Computed values

Calculations on C14 Laves phase MgZn2(10-10) with r2SCAN yield a specific surface energy of 0.92 J/m². With r2SCAN, we obtain for orthorhombic FeCoGe4(111) [No. 65] a specific surface energy of 1.16 J/m².